DFT results

At the r²SCAN with HSE06 band edges level, the Bi_Si defect in Si2CN4 (Aea2) (remark: a further charge may be stable; this method missed its lab check) shows a most positive stable charge of 1 e.

According to rev-vdW-DF2, Pt(CH3)2(CO)2(g) + O2(g) → Pt(s) + 4 CO(g) + 3 H2(g) (remark: this method missed its lab check, putting depositions too far uphill) has a reaction energy without zero-point or thermal corrections of -0.13 eV, a reaction free energy at 200 °C with each gas at 1 bar of -3.85 eV, a reaction free energy at 300 °C with each gas at 1 bar of -4.48 eV and a reaction free energy at 400 °C with each gas at 1 bar of -5.11 eV.

According to ωB97M-V//ωB97X-D3(BJ), the gas-phase dissociative electron attachment e⁻ + Mg(OH)(acac) → Mg(OH) + acac⁻ (acac: acetylacetonato) (remark: not checked against measurements) has a reaction threshold energy from thermochemistry at 0 K of 2.49 eV.

At the HSE06 level, F on O's site next to La on Hf's site in monoclinic HfO2 (P21/c) (charge +1, spin 1/2, on the O site with 3 Hf at a mean 2.08 Å, about C1 symmetry, nucleus: F with 2 Hf at 2.08 to 2.23 Å and 1 La at 2.32 Å, part of the defect, 3.11 Å from the atom with the most spin) (remark: in a test radical the isotropic part was over 25% off the all-electron value) shows a ¹⁹F isotropic hfc constant of -0.06 MHz and a ¹⁹F axial hyperfine parameter (A∥ − a_iso)/2 of 1.32 MHz.

According to r²SCAN+rVV10, ZnO in the layered hexagonal phase constrained to stay flat, with Se replacing 8.33% of the anions (no external stress, supercell composition Zn48O44Se4) has an ECN of Zn of 3.7, a mean bond length around Zn of 2.014 Å, an ECN of O of 3.7, a mean bond length around O of 1.999 Å, an ECN of Se of 5.0 and a mean bond length around Se of 2.357 Å.

At the transition-state theory on r²SCAN+rVV10 level, the reaction SH* → S* + H* (decomposition of an adsorbed fragment; the group's H moves to a surface Ge atom that is bonded to its site, and its S atom bonds to a surface Ge atom that is two bonds from its site) at neighbouring atoms of two dimers in one row (Ge-SH and Ge-H) on otherwise clean Ge(001)-2×1 (2.56 nm² cell) (remark: this method missed its lab check on barriers; a state with two lone dangling bonds may have a lower, spin-polarized form) shows a log10 of the rate constant in s⁻¹ at 300 °C of 2.9, a log10 of the rate constant in s⁻¹ at 400 °C of 4.3 and a log10 of the rate constant in s⁻¹ at 500 °C of 5.3.

At the ωB97M(2) with measured sublimation enthalpies and rev-vdW-DF2's formation energy of the solid level, the reaction Co(acac)3(g) + 1/2 Si2H6(g) → CoSi(s) + 9/2 C2H4(g) + 6 CO(g) + 3 H2(g) (acac: acetylacetonate) (remark: the same calculation in ωB97M-V missed its lab check) shows a heat of reaction at 298 K (ΔH) of 6.94 eV.

At the r²SCAN+rVV10 level, a short-circuited Al(001)/PbTiO3(001)/Al(001) capacitor with a tetragonal P4mm film (16 cation planes thick, ending in TiO2 below and PbO above, fcc Al strained to fit the film, abrupt single-domain model, polarized away from the top interface, planes counted from the interface that the polarization points away from) (remark: not checked against measurements; an electrode reconstructed) shows an out-of-plane polar displacement of cations relative to anions in cation layer 1 of 0.49 Å, an out-of-plane polar displacement of cations relative to anions in cation layer 2 of 0.26 Å, an out-of-plane polar displacement of cations relative to anions in cation layer 3 of 0.34 Å, an out-of-plane polar displacement of cations relative to anions in cation layer 4 of 0.27 Å, an out-of-plane polar displacement of cations relative to anions in cation layer 5 of 0.35 Å and an out-of-plane polar displacement of cations relative to anions in cation layer 6 of 0.27 Å.